DFT results

Task: estimate the optB88-vdW//rev-vdW-DF2 result for the surface step CCHCH<sub>2</sub>CHCCH<sub>2</sub>CH<sub>2</sub>CHO* + O* → CCHCH<sub>2</sub>CHCCH<sub>2</sub>CH<sub>2</sub>CO* + OH* on the (111) face of iridium (remark: not checked against measurements).
Answer: surface reaction energy ΔE, each adsorbate in its own cell -0.52 eV

Q: What does rev-vdW-DF2 give for the reaction AlCl* → Al* + Cl* on Al/Ni-terminated NiAl(110) precovered with 10.7 O per nm² (0.94 nm² surface supercell) (remark: this method puts whole depositions too far uphill; the surface itself rearranges)?
A: The surface reaction energy ΔE, each adsorbate in its own cell is 1.35 eV.